rhombohedral Co4Fe2GaSi in R-3m | DFT-r2SCAN | silicon electric field gradient (V_zz) -0.43 ×10²¹ V/m² | Si quadrupolar asymmetry parameter η_Q 0.00
tetragonal Pd2RhTa in P4/mmm | DFT-r2SCAN | V/N 14.9 Å³ per atom
double perovskite InO6ReSr2 | DFT-r2SCAN | average on-site plus induced spin moment μ_s per Re 2 μB
hexagonal Al3Cu2Mg9Si7 in P-6 | DFT-r2SCAN | aluminum electric field gradient (V_zz) -0.72 ×10²¹ V/m² | Al quadrupolar asymmetry parameter η_Q 0.39 | magnitude of the Al quadrupole coupling constant 2.55 MHz | max. NQR freq. (Al) 0.745 MHz
tetragonal PtRh8 in I4/mmm | DFT-r2SCAN | real part ε_1 of the complex permittivity for 633 nm light -38 | imaginary dielectric function ε_2(633 nm) 33
Na2Ag2CaCl6 in C2/m | r²SCAN+rVV10 shifted to the HSE06 gap | direct absorption edge (α = 1 μm⁻¹) 5.24 eV | computed absorption onset relative to the band gap 0.64 eV | direct absorption edge (α = 10 μm⁻¹) 6.49 eV | coefficient of direct absorption for 589 nm light 0.00 per μm | theoretical maximum power conversion efficiency of a 0.5 μm thick solar cell from direct absorption 0.0 %
RbCu2ZrCl8 in P-1 | r²SCAN+U+rVV10 | E_f -1.55 eV atom⁻¹
tetragonal N4WZn3 in I-42m | DFT-r2SCAN | energy separation between the two highest valence bands 0.16 eV
orthorhombic AgAuSc3 in Cmcm | DFT-r2SCAN | slope of ln(magnetic moment) vs. ln(volume) -0.53 | inverse volume compressibility 86.1 GPa
rhombohedral Co7Sn6Ti4 in R-3m | DFT-r2SCAN | Ti 3d contribution to N(E_F) in states per eV per Ti atom 0.73 | Co 3d contribution to N(E_F) in states per eV per Co atom 0.51 | Sn 5s contribution to N(E_F) in states per eV per Sn atom 0.017 | Sn 5p contribution to N(E_F) in states per eV per Sn atom 0.10
orthorhombic Dy3O7Re in C222_1 | DFT-r2SCAN | average Bader charge of Dy 2.21 e | average Bader charge of Re 2.59 e | average Bader charge of O -1.32 e
Pd5AgAs in P4/mmm | DFT-r2SCAN | CIELAB lightness L* 79 | a* 1 | yellowness (b*) 2 | colour coordinate C* (CIELAB) 2
rhombohedral BaMg2Ni9 in R-3m | DFT-r2SCAN | density of states at the Fermi energy 0.83 per eV per atom
rhombohedral H4Np2S in R-3m | DFT-r2SCAN | sulfur electric field gradient (V_zz) 0.63 ×10²¹ V/m² | S quadrupolar asymmetry parameter η_Q 0.69 | magnitude of the S quadrupole coupling constant 1.06 MHz | max. NQR freq. (S) 0.573 MHz
rhombohedral MnS3Ti in R-3 | DFT-r2SCAN | elastic stiffness constant C11 135 GPa | elastic stiffness constant C12 49.8 GPa | elastic stiffness constant C13 50.9 GPa | elastic stiffness constant C33 134 GPa | elastic stiffness constant C44 37.9 GPa | elastic stiffness constant C14 -4.2 GPa
rhombohedral CoCrLa2O6 in R-3 | r²SCAN+U | rate of change of the band gap with pressure 2.0 meV/GPa | computed ∂E_g/∂(ln V) -0.38 eV | computed dE_g^dir/d ln V -0.38 eV | slope of ln(magnetic moment) vs. ln(volume) 0.99 | inverse volume compressibility 188 GPa
hexagonal HgPbSr in P6_3mc | DFT-r2SCAN | intraband plasma frequency 1.78 eV | √⟨v_F²⟩ 5.21 ×10⁵ m/s | ρ_0 × λ 90.2 ×10⁻¹⁶ Ω m² | lowest Drude plasma frequency 1.58 eV | highest plasma frequency ω_p in any direction 1.87 eV | resistivity–mean free path product along the best axis 86.4 ×10⁻¹⁶ Ω m²
rhombohedral CdCl6K2Ni in R-3m | r²SCAN+U+rVV10 | average Bader charge of K 0.90 e | average Bader charge of Cd 1.22 e | average Bader charge of Ni 1.17 e | average Bader charge of Cl -0.70 e
trigonal O14Rb3V5 in P31m | DFT-HSE06 | computed electronic band gap 3.49 eV
rhombohedral O8RbS2Tl in R32 | DFT-r2SCAN | in-plane (ab) electron effective mass 1.6 m0 | electron effective mass along [001] 2.7 m0
Ni4Pt3 in Immm | DFT-r2SCAN | elastic stiffness constant C11 362 GPa | elastic stiffness constant C12 187 GPa | elastic stiffness constant C13 150 GPa | elastic stiffness constant C22 285 GPa | elastic stiffness constant C23 194 GPa | elastic stiffness constant C33 377 GPa
orthorhombic ordered Hf0.25Zr0.75Bi in Pmmn | r²SCAN+rVV10 | DOS(E_F) (with SOC) 0.59 per eV per atom
beta-AlB4Lu | DFT-r2SCAN | resistivity × MFP, worst axis 43.0 ×10⁻¹⁶ Ω m²
tetragonal Te2Ti3 in I4/mmm | DFT-HSE06 | computed electronic band gap 0.00 eV
hexagonal Al2Hf3Pd3 in P6_3/mcm | DFT-r2SCAN | real part ε_1 of the complex permittivity for 633 nm light 8.7 | imaginary dielectric function ε_2(633 nm) 22
TiHg in P4/mmm | DFT-r2SCAN | elastic stiffness constant C11 194 GPa | elastic stiffness constant C12 54.0 GPa | elastic stiffness constant C13 92.7 GPa | elastic stiffness constant C33 153 GPa | elastic stiffness constant C44 79.2 GPa | elastic stiffness constant C66 29.3 GPa
rhombohedral Cu2RhSc4Zn in R-3m | DFT-r2SCAN | ε_2 at 0.5 eV excluding the intraband (Drude) term 99 | ε_2 at 0.75 eV excluding the intraband (Drude) term 34 | ε_2 at 1 eV excluding the intraband (Drude) term 17 | ε_2 at 1.25 eV excluding the intraband (Drude) term 13 | ε_2 at 1.5 eV excluding the intraband (Drude) term 10 | ε_2 at 2 eV excluding the intraband (Drude) term 9.8
monoclinic C22H42Cl4N4Pd in C2/m | DFT-HSE06 | computed electronic band gap 3.60 eV
triclinic C15H13BrO5S in P-1 | r²SCAN+rVV10 | C 2p orbital occupancy per atom 2.7 | mean energy of the filled carbon 2p states measured from the valence band edge -5.03 eV | H 1s orbital occupancy per atom 0.7 | mean energy of the filled hydrogen 1s states measured from the valence band edge -5.58 eV | O 2p orbital occupancy per atom 4.5 | mean energy of the filled oxygen 2p states measured from the valence band edge -4.35 eV
ScPtAl4Ge2 in R-3m | DFT-r2SCAN | Ge 4s orbital occupancy per atom 1.3 | germanium 4s band centre (filled states only, Fermi level at zero) -9.09 eV | Ge 4p orbital occupancy per atom 3.3 | germanium 4p band centre (filled states only, Fermi level at zero) -3.13 eV
triclinic F5OV2 in P1 | r²SCAN+U | E_above_hull 1 meV per atom | density 3.52 g/cm3
tetragonal GaPt2SbZr2 in I-42d | DFT-r2SCAN | E_above_hull 0.0 meV per atom | energy of cohesion 5.83 eV atom⁻¹ | density 10.2 g/cm3 | ΔE_f with SOC -1.135 eV atom⁻¹